Computed values

Calculations on ZrHfIr₆ intermetallic [P4/mmm] with DFT-PBEsol (remark: without LO-TO splitting) yield a maximum zone-center phonon frequency (no LO-TO splitting) of 221 cm^-1.
Calculations on WRu₂Ni intermetallic [P4/mmm] (uniaxially strained by +2% along [001]) with hybrid DFT (HSE06) (remark: doubtful: differences from other cells or methods may come from unequal k-meshes, smearings or other settings; without LO-TO splitting) yield a maximum zone-center phonon frequency (no LO-TO splitting) of 257 cm^-1.
With DFT-PBEsol, we obtain for CuGaSn2O6 [R3] (remark: without LO-TO splitting) a maximum zone-center phonon frequency (no LO-TO splitting) of 609 cm^-1.
With SevenNet-l3i5 (machine-learned potential), we obtain for δ-AuSn (uniaxially strained by +2% along [11̄00]) (remark: without LO-TO splitting) a maximum zone-center phonon frequency (no LO-TO splitting) of 109 cm^-1.
Calculations on SiSn [P6₃mc] with DFT-PBEsol (remark: without LO-TO splitting) yield a maximum zone-center phonon frequency (no LO-TO splitting) of 347 cm^-1.
With DFT (r2SCAN), we obtain for AgInRuH6 [P312] (remark: without LO-TO splitting) a maximum zone-center phonon frequency (no LO-TO splitting) of 1817 cm^-1.
Calculations on cesium potassium chloride (CsK₂Cl₃) [P3̄m1] with hybrid DFT (HSE06) (remark: without LO-TO splitting) yield a maximum zone-center phonon frequency (no LO-TO splitting) of 172 cm^-1.
With HSEsol, we obtain for ZrNb4 [C2/m] (remark: without LO-TO splitting) a maximum zone-center phonon frequency (no LO-TO splitting) of 171 cm^-1.
With DFT-PBEsol, we obtain for Ta₃WCo₂ intermetallic [Fmm2] (remark: without LO-TO splitting) a maximum zone-center phonon frequency (no LO-TO splitting) of 354 cm^-1.
With MACE-MPA-0 (machine-learned potential), we obtain for rubidium yttrium telluride (RbYTe₂) [P3̄m1] (remark: without LO-TO splitting) a maximum zone-center phonon frequency (no LO-TO splitting) of 167 cm^-1.
With DFT-PBEsol, we obtain for CNTaV₃ [Cm] (remark: without LO-TO splitting) a maximum zone-center phonon frequency (no LO-TO splitting) of 734 cm^-1.
Calculations on Cl₆PRb [C2/m] with hybrid DFT (HSE06) (remark: without LO-TO splitting) yield a maximum zone-center phonon frequency (no LO-TO splitting) of 467 cm^-1.